compound & symmetry & case & theory & remark & defect formation energy [eV] \\
\hline
strontiofluorite (strontium fluoride) & - & neutral Li interstitial (Li$_{i}$), 24-atom supercell, F-rich conditions & r2SCAN & - & 2.83 \\
tetragonal BiNaCs$_2$F$_6$ & P4/mmm & neutral native Bi interstitial ($\mathrm{Bi_{i}}$), 30-atom host supercell, chemical potentials taken from the elemental phases & PBEsol & - & 4.78 \\
cubic Hf$_4$Co$_7$Ge$_6$ & Im$\bar{3}$m & neutral Co-site vacancy (V$_{Co}$) (4-fold site), 34-atom supercell, referenced to the pure elements & PBEsol & - & 1.88 \\
AgNO2 & Imm2 & neutral O vacancy, 32-atom cell, from the pure elements & rev-vdW-DF2 & - & 2.50 \\
PdPt5GeSi5 & P4mm & neutral Si vacancy (site 3 of 5), 48-atom cell, from the pure elements & r2SCAN+D3(BJ)-ATM & doubtful: it includes the strain energy of another functional's geometry & 0.61 \\
TiCrC2 & R-3m & neutral Cr vacancy, 28-atom cell, from the pure elements & PET-OMat-S (machine-learned potential) & - & 4.39 \\
HfTiS4 & P-3m1 & neutral Hf interstitial, 24-atom cell, from the pure elements & PBE+D3(BJ) & - & -2.73 \\
monoclinic Sn$_4$SSe$_7$ & Pm & neutral antisite S on the Sn sublattice (S$_{Sn}$) (site 3 of 4), 24-atom supercell, referenced to the pure elements & PET-OMat-S+D3(BJ) (machine-learned potential) & - & 2.29 \\
triclinic In$_2$Ga$_3$Sb$_5$ & P1 & neutral Ga-site vacancy (V$_{Ga}$) (site 2 of 3), 30-atom supercell, referenced to the pure elements & PET-OMat-S (machine-learned potential) & - & 1.92 \\
rock-salt vanadium monocarbide & - & neutral H interstitial (H$_{i}$), 32-atom supercell, V-rich conditions & SevenNet-l3i5 (machine-learned potential) & - & 1.08 \\
TiTaAl2 & C2/m & neutral Ti vacancy (next to 8 Al, 2 Ta and 2 Ti), 36-atom cell, from the pure elements & r2SCAN & - & 2.37 \\
trigonal Fe$_2$VN$_3$ & P3m1 & neutral C interstitial (C$_{i}$), 24-atom supercell, referenced to the pure elements & LDA & doubtful: it includes the strain energy of another functional's geometry & 2.77 \\
trigonal TaNbN & P31m & neutral O interstitial (O$_{i}$), 27-atom supercell, referenced to the pure elements & r2SCAN & - & -1.62 \\
orthorhombic GeSi$_3$ & Pmma & neutral Ge self-interstitial (Ge$_{i}$), 32-atom supercell, Si-rich conditions & r2SCAN & doubtful: a label or description may not fit the structure that was computed & 4.25 \\
tetragonal yttrium tetraboride (YB$_4$) & P4/mbm & neutral B-site vacancy (V$_{B}$) (site 1 of 3), 40-atom supercell, Y-rich conditions & r2SCAN & - & 2.07 \\
rhombohedral GeSb$_2$Se$_2$Te$_2$ & R3m & neutral Te-site vacancy (V$_{Te}$) (next to 3 Sb), 28-atom supercell, referenced to the pure elements & LDA & doubtful: it includes the strain energy of another functional's geometry & 1.76 \\